Calculated properties

According to DFT-r2SCAN, the rhombohedral CuAgCo2 (11-20) surface in R3m, #160 (film thickness 3.9 Å) has a theoretical band gap Eg of 0.0 eV.
According to DFT-PBEsol, a (110)-oriented film of GaAgScLa (thickness t ≈ 13 Å) has a lattice parameter a of 5.057 angstrom, a b-axis lattice constant of 7.151 angstrom, a mean nearest-neighbour (NN) spacing of 2.921 angstrom and a z_max − z_min of the atomic positions of 10.68 angstrom.